1. Cl (P2₁/c): G0W0+BSE binding energy of the first direct exciton 1.744 eV, n at 589 nm including e–h interaction 1.967
2. SiO2 (P212121), +2% biaxial strain in the (010) plane: HSE06+BSE binding energy of the first direct exciton 1.312 eV, n at 589 nm including e–h interaction 1.541 [lab value: unstrained SiO2 (amorphous, fused quartz): refractive index = 1.47 (approximate); unstrained SiO2 (α-quartz, P3121): exciton binding energy = 0.6 eV (single crystal, approximate, absorption edge minus first exciton peak)]
3. lithium tantalum bismuth oxide Li₂TaBiO₆ (R3): HSE06+BSE binding energy of the first direct exciton 0.452 eV, power reflection coefficient at 589 nm 19.00 %, refractive index at 589 nm 2.546
4. F₆MoSb (R3̄): G0W0+BSE binding energy of the first direct exciton 3.346 eV, lowest bright exciton energy 4.548 eV